First-principles data

MACE-MPA-0+D3(BJ) (machine-learned potential) run on Mg2Cd2Se3Te [R3m], (11-20) face, 8.7 Å thick film finished: surface energy per unit area = 0.46 J/m^2
DFT-r2SCAN run on Ni3AgSn2Bi [Cm], (010) surface, 8.3 Å film finished: surface energy per unit area = 0.93 J/m^2
DFT-HSE06 run on NiCu4 [I4/mmm] (remark: doubtful: it includes the strain energy of another functional's geometry) finished: E_form = 0.07 eV/atom
DFT-HSE06 run on 2H-SiC [P63mc] finished: computed max. energy gap near E_F = 3.183 eV, computed occupied-unoccupied gap = 3.183 eV; vs experimental value: band gap 3.2 eV (2H)